Compound; Functional; Remark; E_act vs. separately adsorbed reactants [eV]
conversion of adsorbed CH2C and adsorbed oxygen into adsorbed CHC and adsorbed OH on Rh(100); optB88-vdW//rev-vdW-DF2; the same calculation in rev-vdW-DF2 missed its lab check; 0.96
the reaction CHCCHCHCCH2C* + O* → CCH2CCHCHCC* + OH* on Ir(100); optB88-vdW//rev-vdW-DF2; the same calculation in rev-vdW-DF2 missed its lab check; 1.45